DFT results

## In₂PbBr₂I₂ (C2/m)
r²SCAN results
lowest optical phonon frequency at Γ (imaginary shown as negative): 24.09 cm⁻¹
relative permittivity εr (electronic contribution, averaged over directions): 5.859
directionally averaged long-wavelength refractive index: 2.421

## RbKH2Cl4 (I422)
PET-OMat-S+D3(BJ) (machine-learned potential) results
polycrystalline shear modulus in the Voigt-Reuss-Hill approximation: 7.27 GPa
VRH Young's modulus: 18.86 GPa
highest Γ-point phonon frequency of the simulation cell: 919.7 cm⁻¹
alloy formation enthalpy from the I4/mcm parent compounds KHCl₂ and RbHCl₂: 3.765 meV per atom
polycrystalline Poisson's ratio ν (Hill average): 0.298
polycrystalline longitudinal sound velocity: 3.353 km/s

## CdAlPSe (R3m)
TPSS results
conduction-band effective mass: 0.14 m_0

## InAl₂NAs₂ (P3m1), biaxially strained by +1.5% in the (0001) plane
PBEsol results
E_strained − E_unstrained: 4.513 meV per atom
half-trace of the in-plane stress tensor (compression negative): 2.438 GPa

## Al2SiS (I-42d)
QSGW results
theoretical electronic band gap: 2.0 eV

## ordered Sn₀.₆₂₅Si₀.₃₇₅ (P-43m)
GFN1-xTB (tight binding) results
average volume per atom: 29 A^3/atom

## CaMgZn₂Al (I-4m2), biaxially strained by +1.5% in the (001) plane
HSE06 results
lowest optical phonon frequency at Γ (imaginary shown as negative): 100.1 cm⁻¹

## Mg8SeSTe6 (Pm)
HSE06 results
ρ: 3.567 g/cc
mean nearest-neighbor separation: 2.627 Å
lattice parameter along the a axis: 7.233 Å
unit cell dimension b: 8.926 Å
unit-cell parameter c: 7.723 Å
interaxial angle β in the conventional cell: 90.01 degrees